Simulation summary

* Si2SbTe2Se (Pm), on the lattice of Ge2SbTe2Se: r2SCAN+rVV10 electronic DOS in a window of about ±0.4 eV centered on the Fermi energy 0.219 states/eV per atom
* Ba5 O14 V5 (P-3m1), ε_biax = +1.5% in the (0001) plane: PBEsol total magnetic moment per atom 0.2 μB/atom
* Co1 Ni1 Pd2 Sb8 (P-1): LDA calculated band gap 0.0 eV
* CuAl2-type AgIn2, +1.5% [110] uniaxial strain: r²SCAN calculated band gap 0.0 eV; vs expt.: unstrained AgIn2 (C16, I4/mcm): band gap 0 eV (a metal, no gap)
* Ta3Ni4 (I4/mmm), +1.6% biaxial strain in the (110) plane: EAM (force field) (remark: doubtful: it relaxed to a cell whose proportions differ from the given one's by over 8%) strain energy per atom 5.631 meV/atom, mean in-plane normal stress in the tension-positive convention 4.016 GPa
* ordered TiNiSi0.5Ge0.5 (P21/m), at 12 GPa: HSE06 (remark: doubtful: the average over energy may be far from the value at the Fermi level itself, and can even change the other way) electronic DOS in a window of about ±0.4 eV centered on the Fermi energy 0.201 states/eV per atom
* Ba2Tl2O5 (Ima2): PBEsol optical reflectance for 589 nm light 21.91 %, refractive index n (λ = 589 nm) 2.613, optical extinction coefficient at a wavelength of 589 nm 0.575, refractive index n (λ = 193 nm) 1.933, optical extinction coefficient at a wavelength of 193 nm 0.924
* C6F8O4 (P-1), at 3 GPa: rVV10 volume change -13.32 %
* Lu4 N1 O3 (Pm-3m): HSE06 bulk modulus K 166 GPa
* Zn3CdIr4Rh4Al4 (P-43m), on the lattice of Mg3CdIr4Rh4Al4: r²SCAN mean distance to the closest neighbouring atom 2.609 Å, average Zn-site bond length (8 nearest neighbors) 2.620 Å
* Co4 Ge1 Pt1 Si4 V2 (I4mm): PBEsol enthalpy of formation -0.5 eV per atom
* Cu3 Mo1 Te4 (P-43m): MACE-MPA-0 (machine-learned potential) lowest optical phonon frequency at Γ (imaginary shown as negative) 56.02 cm⁻¹
* In2 O1 S5 Si2 (Cm), using the Al2Si2S5O cell parameters: HSE06 calculated band gap 2.2 eV
* Co1 O6 Pb2 V1 (Fm-3m), using the Pb2CoNbO6 cell parameters: mBEEF (remark: doubtful: the cells may be in different spin or electronic states, so their differences needn't come from the stated change) calculated band gap 0.0 eV
* Hg2 Pb2 Se5 Sn1 (I4mm): TPSS (remark: doubtful: it includes the strain energy of another functional's geometry) enthalpy of formation -0.4 eV per atom
* B4 Mg1 (Pnma), +3.6% equibiaxial strain in (001), other strain components zero: MS-PBEl (remark: doubtful: the gap is so narrow that the bands may be inverted) hole effective mass mh* harmonically averaged over directions 0.192 m_0